Calculated properties

an isolated pair of neutral Rb and La atoms, lowest electronic state found, head-on collision, by centre-of-mass energy
functional: scalar-relativistic ωB97M-V
remark: not checked against measurements
closest-approach distance at 1 eV: 2.549 Å
closest-approach distance at 3 eV: 2.289 Å
closest-approach distance at 10 eV: 1.958 Å
closest-approach distance at 30 eV: 1.623 Å
closest-approach distance at 100 eV: 1.271 Å
closest-approach distance at 300 eV: 0.967 Å

Pca2₁ Hf0.5Zr0.5O2 with 6.25% Ga on cation sites, compensated by vacancies on 1.56% of O sites, unstressed, disorder represented by a single Hf15Zr15Ga2O63 quasirandom cell
functional: DFT-r2SCAN
remark: not checked against measurements
polycrystalline bulk modulus in the Hill approximation: 197 GPa
G_H: 93 GPa

Pt3I8 (space group P4_12_12, tetragonal)
functional: optB88-vdW//rev-vdW-DF2
remark: not checked against measurements
ΔH_f(298 K) from Pt(s) and I2(g, 1 bar), harmonic approximation: -0.459 eV atom⁻¹

clean Cu(110), reaction SiMe3(NMe2) → C5H14NSi* + H* (by C-H scission; SiMe3(NMe2) = (dimethylamino)trimethylsilane), 1.08 nm² surface unit cell
functional: optB88-vdW//r2SCAN+rVV10
remark: r2SCAN+rVV10 missed its lab check on barriers
energy barrier with respect to the adsorbed state: 1.15 eV
E_TS relative to the separated reactants: 0.12 eV